A (001)-oriented surface of TiTa5W6 (No. 71) (20.3 Å thin film) was studied in TM, where its work function equals 4.92 eV. Te_Se^{×} (site 2 of 4) in ordered Hf0.5Zr0.5SeTe (No. 156) (48-atom cell, μi = μi(pure element)) was studied in HSE06+D3(BJ) (remark: doubtful: it includes the strain energy of another functional's geometry), where its defect formation energy equals 0.63 eV. Within PBEsol, Mn_Cu in BaMgCu2 (No. 194) (substituted fraction x = 1/16) (remark: doubtful) is found to have a net spin moment of the cell of 3.772 μB. In substituting for Ti in B2 TiCo (Pm-3m) (1 in 16) was studied in r2SCAN+rVV10, where its density of states within about 0.4 eV of the Fermi level equals 0.556 states/eV per atom, its spin polarisation near the Fermi level equals 68.29 %, its net spin moment of the cell equals 14.11 μB and its largest spin moment on one atom equals 1.414 μB. A sheet of MgSn2O3 (Pmmn) (1 layer) was studied in r2SCAN+rVV10, where its electron affinity equals 2.65 eV. Within MGGAC, the (001) surface of BaNiSn (P213) (3.4 Å film) is found to have an electron affinity of 3.33 eV. A (0001)-oriented surface of MgFe6Ge4 (No. 166) (6.5 Å thin film) was studied in PBEsol, where its net moment equals 0.96 μB per atom. ordered In0.4Ga0.4Al0.2N (No. 5) was studied in PET-OMat-S (machine-learned potential) (remark: without LO-TO splitting), where its top optical phonon equals 656 cm⁻¹. Within vdW-DF-cx, Sb_Ti in D019 trititanium aluminide (substituted fraction x = 1/18) (remark: doubtful: it includes the strain energy of another functional's geometry) is found to have a substitution energy of -0.08 eV. Within HISS, Pb_Bi in Sc5SnBi4 (No. 87) (substituted fraction x = 1/12) is found to have a density of states within about 0.4 eV of the Fermi level of 0.263 states/eV per atom. A (010)-oriented surface of ordered Hf0.5Zr1.5S3 (No. 12) (21.3 Å thin film) was studied in optB88-vdW, where its work function equals 4.33 eV. SnZrBr6 (No. 12) was studied in HSE06+D3, where its mean spacing of the layers equals 5.983 Å.